Computed values

According to r²SCAN, Sr₂Ag₃GaSn₄ (No. 115) has a ΔEf of -0.4 eV/atom.
According to GGA-PBEsol, BaEuAg2Cu2Ge4 (C222) has a volume per atom of 20 Å³ per atom.
At the r2SCAN+D3(BJ)-ATM level, K₂AgAuSe₂ (No. 187) shows a calculated bandgap of 0.0 eV.
In the lab, unstrained HgSe (zinc blende, F-43m) shows an electron mass of 0.03 m_e. According to LDA, HgSe (mercury selenide) (No. 154) (+2.4% uniaxial strain along [1-100]) has an average electron effective mass of 0.81 m0.
At the r²SCAN level, Ge7Si6C (R3m) shows a ΔEf of 0.2 eV/atom.
At the r2SCAN+D4 level, ordered Bi₂S₁.₅Te₁.₅ (No. 8) shows an average electron effective mass of 0.24 m0.
According to r²SCAN, TaAg₈ (No. 139) (at 4 GPa) has a unit-cell parameter a of 10.31 Å, a cell length c of 2.870 Å, a mass density of 11.36 g cm⁻³, an average nearest-neighbor distance of 2.812 Å, a shortest center-to-vertex distance in the Ag coordination polyhedron of 2.796 Å and a maximum first-shell bond length around silver of 2.870 Å.
At the GGA-PBEsol level, MgBi₂O₆ (No. 65) shows an E − E(P42/mnm ordering) of 50.89 meV per atom.